Computed values

## GaP (gallium monophosphide), antimony incorporated on the gallium sublattice (Sb_{Ga}), charge -1, spin 1/2, about C3v symmetry, nucleus: P with 4 Ga at 2.34 to 2.36 Å, 5.51 Å from the atom with the most spin, mean of 3 alike
PBEsol on HSE06 geometries results
remark: the isotropic part lacks core polarization; in a test radical the isotropic part was over 25% off the all-electron value
isotropic ³¹P hyperfine coupling a: 50.5 MHz
axial ³¹P hyperfine coupling b (A∥ = a + 2b): 2.42 MHz